Calculated properties

When a Ni_Au center in tetragonal Ag1 Au2 In2 Sn1 (P-4m2) (1 out of 8) is calculated with HISS, the electronic DOS in a window of about ±0.4 eV centered on the Fermi energy is 0.312 states/eV per atom.